Calculated properties

Q: What does PBEsol give for tetragonal La₂ScAlO₆ (I4/m, #87) (+0.8% (001) biaxial strain)?
A: The hole mass (harmonic mean over directions) is 1.039 m_e, the energy relative to the unstrained cell is 1.335 meV/atom and the mean in-plane stress, positive in tension is 2.494 GPa.

Q: What does PBE give for trigonal ordered In₀.₅Ga₀.₅N (P3m1, #156) (-3% (112̄0) biaxial strain) (remark: doubtful: the gap is so narrow that the bands may be inverted)?
A: The hole mass (harmonic mean over directions) is 0.146 m_e.

Task: estimate the GLLB-SC result for tetragonal MgGeO₂ (P4mm, #99) (pressurized to 3 GPa).
Answer: hole mass (harmonic mean over directions) 1.205 m_e

Task: estimate the PBE result for tetragonal AlNbO₄ (P4̄2₁m, #113) (remark: doubtful).
Answer: hole mass (harmonic mean over directions) 3.273 m_e